Within DFT (r2SCAN), Y2NiCrO6 (P21/c) is found to have a computed band gap E_g of 0.1 eV.
Ag2Li3Sb (#189) was studied in DFT (r2SCAN), where its computed band gap E_g equals 0.0 eV.
Within DFT-PBEsol, Lu3Co14Pd11 (P4/mmm) (remark: the magnetic order is undecided) is found to have a net magnetization of 0.9 μ_B/atom.
CuFeSSe (#3) was studied in DFT (r2SCAN), where its calculated density equals 4.73 g/cm³, its energy relative to competing phases equals 15 meV atom⁻¹ and its E_coh equals 3.96 eV per atom.